DFT results

Compound & Space group & Case & Functional & Result \\
\hline
CoAg$_{2}$Cu & Ama2 & +2% uniaxial strain along [010] & PBEsol & lattice constant a 4.293 Å; lattice constant b 9.740 Å; lattice constant c 5.365 Å; density 10.01 g/cm³; mean distance to the nearest neighbour 2.552 Å; shortest distance from Cu to its first shell of neighbours 2.496 Å \\
ordered Mg$_{0.5}$Cd$_{0.5}$Cl$_{2}$ & - & sheet & PBEsol & calculated smallest direct gap 4.248 eV \\
Al$_{3}$SbP$_{2}$As$_{2}$ & Fmm2 & - & PBEsol & calculated band gap 0.00 eV \\
NbW & Cmmm & - & SevenNet-l3i5 (machine-learned potential) & formation energy -0.05 eV/atom \\